Calculated properties

- IrNbSi(210) slab in Pnma, #62: DFT-r2SCAN (remark: on (210), with the saddle 0.56 eV below the gas) barrier to splitting gaseous H2O in r2SCAN 0.00 eV
- LaNi2Si2 in I4/mmm, (103) surface: DFT-r2SCAN (remark: on (103), with the saddle 0.39 eV below the gas) barrier to splitting gaseous H2O in r2SCAN 0.00 eV
- PbCu2Y2(041) slab in Cmmm, #65: DFT-r2SCAN (remark: on (041), with the saddle 0.54 eV below the gas) barrier to splitting gaseous H2O in r2SCAN 0.00 eV
- alpha-titanium(11-20) slab: DFT-r2SCAN (remark: on (11−20), with the saddle 0.67 eV below the gas) barrier to splitting gaseous H2O in r2SCAN 0.00 eV